Crystal  Space group  Method  High-frequency dielectric constant  Optical refractive index  Birefringence magnitude  R (below Eg)  Electronic dipole polarizability [Å³ per formula unit]
Mg2CdZnS4  I-42m  HSE06  4.41  2.10  0.028  0.126  22.8